Simulation summary

formula  symmetry  system  theory  remark  result
hydroxylated anatase TiO2(001) at a terminal OH coverage of 4.7 nm⁻²  -  surface O atom (bonded to H and Ti, and to Mg of the adsorbate; donating an H bond to O; 0.3 Å below the adsorbate-free surface's top heavy atom; one of 2 alike) beside the adsorbed product of the step O-H* + MgCp2 → O-Mg(C5H5)* + CpH, coverage 0.78 per nm²  PBEsol ΔSCF on r2SCAN+rVV10 geometries  its lab check passed, but had no case like this; the real surface's full reconstruction is left out; the product may have lower forms  BE(O 1s) relative to E_vac of the surface prior to adsorption (single-line experimental calibration) 536.47 eV; O 1s binding energy shift relative to the substrate peak 0.79 eV
MgZn3Se4  P-43m, cubic  Pt(Zn) center, an ordered alloy  r2SCAN meta-GGA  -  Q_Bader(Pt), q = 0 0.09 e; Q_Bader(Pt), q = -1 -0.19 e; Q_Bader(Pt), q = -2 -0.50 e
rhodium aluminide  Pm-3m, cubic  K diffusion via vacancies, on Rh's site, paired with a vacancy of Rh  RPBE on r2SCAN geometries  the same calculation in r2SCAN missed its lab check; may not be converged with the cell's size; an upper bound  diffusion activation energy at constant vacancy concentration 2.72 eV
WO3 in the amorphous state  -  reaction W-O + H2S → W-SH + H-O of one molecule with one W-O bond, at the bond with the lowest transition state found  rev-vdW-DF2 on r2SCAN+rVV10 geometries  barely checked against measurements; a learned potential made the glass; its cells are open ones, with large voids; probably about 0.2 eV too low, to judge by coupled cluster on molecules; the search is unsure in glasses with a metal; the attacked bond doesn't fully break; includes the molecule's move from another atom, where it may react more easily  activation energy relative to the molecule's lowest-energy state next to the bond 0.52 eV